Calculated properties

Cu$_2$ZnSnSe$_4$ (I$\bar{4}$2m) by DFT (PBEsol) -> shear modulus 25 GPa, Young's modulus 67 GPa
Y$_{16}$NiW$_7$O$_{48}$ (P1) by r2SCAN meta-GGA -> shear modulus 65 GPa, Young's modulus 170 GPa
Sc4RhIn3 (Im-3m) by r2SCAN meta-GGA -> shear modulus 42 GPa, Young's modulus 110 GPa
BaGa3Sn (I4mm) by r2SCAN meta-GGA -> shear modulus 23 GPa, Young's modulus 60 GPa
SrSc$_2$O$_2$ (I4/mmm) by r2SCAN+rVV10 -> shear modulus 26 GPa, Young's modulus 65 GPa
AgMnF₅ (C2/c) by r2SCAN meta-GGA -> shear modulus 13 GPa, Young's modulus 35 GPa
Pd$_5$Au$_7$ (C2/m) by r2SCAN+rVV10 -> shear modulus 43 GPa, Young's modulus 119 GPa
Pr$_3$SbO$_7$ (Cmcm) by r2SCAN meta-GGA -> shear modulus 76 GPa, Young's modulus 192 GPa
CsTl$_2$BS$_3$ (P2$_1$/m) by r2SCAN+rVV10 -> shear modulus 8 GPa, Young's modulus 22 GPa
Y$_4$ZrSi$_3$ (P$\bar{3}$1m) by r2SCAN meta-GGA -> shear modulus 56 GPa, Young's modulus 136 GPa
BaCe$_2$O$_4$ (Pnma) by r2SCAN+rVV10 -> shear modulus 46 GPa, Young's modulus 118 GPa
ZrO$_2$ (Pbcn) by r2SCAN meta-GGA -> shear modulus 63 GPa, Young's modulus 164 GPa; vs experimental value: ZrO2 (monoclinic, P21/c): shear modulus 97 GPa (polycrystal, extrapolated to zero porosity); ZrO2 (phase not stated): Young's modulus 210 GPa (ceramic, sintered)
K$_2$ThO$_3$ (C2/c) by r2SCAN meta-GGA -> shear modulus 30 GPa, Young's modulus 79 GPa
ordered Mg$_{0.25}$Cd$_{0.75}$S (P$\bar{4}$3m) by r2SCAN+rVV10 -> shear modulus 17 GPa, Young's modulus 47 GPa
Sc3S4 (I4/mmm) by r2SCAN meta-GGA -> shear modulus 60 GPa, Young's modulus 148 GPa
Sc$_5$HfN$_4$ (C2/m) by r2SCAN meta-GGA -> shear modulus 109 GPa, Young's modulus 264 GPa